transition-state theory on PBEsol with r2SCAN+rVV10's prefactor run on a single Mo adatom on Mo(110) with Ag in a quarter of its top layer (remark: not checked against measurements; the added element's arrangement is assumed) finished: per-path rate constant for hopping in the lowest-barrier direction at 25 °C = 4.6e-18 s⁻¹, per-path rate constant for hopping in the lowest-barrier direction at 100 °C = 5.4e-12 s⁻¹, per-path rate constant for hopping in the lowest-barrier direction at 250 °C = 4.5e-05 s⁻¹, per-path rate constant for hopping in the lowest-barrier direction at 400 °C = 0.31 s⁻¹
transition-state theory on RPBE with PBEsol's prefactor run on isolated Mo adatom on Ru(0001) with 25% In in the top layer (remark: not checked against measurements; the added element's arrangement is assumed) finished: per-path rate constant for hopping in the lowest-barrier direction at 25 °C = 2e-21 s⁻¹, per-path rate constant for hopping in the lowest-barrier direction at 100 °C = 9.7e-15 s⁻¹, per-path rate constant for hopping in the lowest-barrier direction at 250 °C = 4e-07 s⁻¹, per-path rate constant for hopping in the lowest-barrier direction at 400 °C = 0.0068 s⁻¹
transition-state theory on r2SCAN+rVV10 with PBEsol's prefactor run on single copper adatom on copper (111) with molybdenum on a quarter of the top-layer lattice sites (remark: not checked against measurements; the added element's arrangement is assumed) finished: per-path rate constant for hopping in the lowest-barrier direction at 25 °C = 3.6e+06 s⁻¹, per-path rate constant for hopping in the lowest-barrier direction at 100 °C = 5.4e+07 s⁻¹, per-path rate constant for hopping in the lowest-barrier direction at 250 °C = 1.2e+09 s⁻¹, per-path rate constant for hopping in the lowest-barrier direction at 400 °C = 6.4e+09 s⁻¹
transition-state theory on r2SCAN+rVV10 run on individual Ru adatom on W(110) at +1.5% (tensile) in-plane biaxial strain (remark: not checked against measurements) finished: per-path rate constant for hopping in the lowest-barrier direction at 25 °C = 0.0039 s⁻¹, per-path rate constant for hopping in the lowest-barrier direction at 100 °C = 3.4 s⁻¹, per-path rate constant for hopping in the lowest-barrier direction at 250 °C = 7600 s⁻¹, per-path rate constant for hopping in the lowest-barrier direction at 400 °C = 550000 s⁻¹
transition-state theory on PBEsol with r2SCAN+rVV10's prefactor run on Ru/Nb(2 ML)/Ta(110) (single adatom, pseudomorphic film) (remark: not checked against measurements; the added element's arrangement is assumed) finished: per-path rate constant for hopping in the lowest-barrier direction at 25 °C = 6400 s⁻¹, per-path rate constant for hopping in the lowest-barrier direction at 100 °C = 300000 s⁻¹, per-path rate constant for hopping in the lowest-barrier direction at 250 °C = 2.4e+07 s⁻¹, per-path rate constant for hopping in the lowest-barrier direction at 400 °C = 2.7e+08 s⁻¹
transition-state theory on PBEsol with r2SCAN+rVV10's prefactor run on individual Cu adatom on Ir(111) at +1.5% (tensile) in-plane biaxial strain (remark: not checked against measurements; only a scale, as the barrier is under 3 kT) finished: per-path rate constant for hopping in the lowest-barrier direction at 400 °C = 1.3e+11 s⁻¹